First-principles data

ωB97M-V//ωB97X-D3(BJ) predicts that AlH(OH2)⁻(g, loosely bound complex) → Al(OH2)(g) + H⁻(g) (remark: not checked against measurements; a structure keeps a stray imaginary mode) has a 0 K dissociation energy of 2.49 eV.

ωB97M-V/SMD//B3LYP-D4 gives the aqueous cleavage of the Si-C bond of Si(OH)2F-CH3 (a cluster model of a low-k organosilicate) by HF (3 further explicit waters, etchant at 1 mol/L, associative path) (remark: this method missed its lab check) a Gibbs free energy of the reactant complex relative to the separated reactants at 25 °C of 20.2 kJ/mol, a ΔG at 25 °C from the separated reactants to the first transition state (Si–F bond formation with hydrogen transfer) of 50.4 kJ/mol, a ΔG of the adduct intermediate with respect to the separate reactants at 25 °C of 41.7 kJ/mol, a second transition-state free energy at 25 °C for silicon–carbon bond cleavage with 2 hydrogen transfers, referenced to infinitely separated reactants of 150.4 kJ/mol and a Gibbs free energy change from the separated reactants to the product complex at 25 °C of -89.0 kJ/mol.

DD-PBE0 gives interstitial H in amorphous In-Ga-O with an In/Ga atomic ratio of 2/1 (simulation cell of 180 atoms, sample ID 8) (remark: a learned potential made the glass; not checked against measurements) an Ec − E(+1/-1) between the ground-state sites of the two charge states (q = -1: hydride only) of -0.92 eV and an energy separation EC − ET for the +1/-1 transition between the lowest-energy sites of the two charge states of -0.57 eV.

PBE0-D3(BJ)//ωB97X-D3(BJ) predicts that the gas-phase ion-pair formation e⁻ + Hf(NEtMe)3 → Hf(NEtMe)2⁺ (rearranged) + NEtMe⁻ + e⁻ (remark: not checked against measurements) has a 0 K thermochemical threshold energy of 8.47 eV.